First-principles data

Q: What does PET-OMAD-S (machine-learned potential) give for Ti6CuRhPt4 (I4/mmm, No. 139)?
A: The Hill-averaged shear modulus GH is 65.97 GPa, the Hill Young's modulus EH is 176.6 GPa, the highest Γ-point phonon frequency of the simulation cell is 294.5 cm⁻¹, the energy relative to the composition-weighted average of Ti3RhPt2 and Ti3CuPt2 in their P4/mmm forms is -8.997 meV per atom, the VRH Poisson's ratio is 0.338 and the polycrystalline P-wave velocity is 4.813 km/s.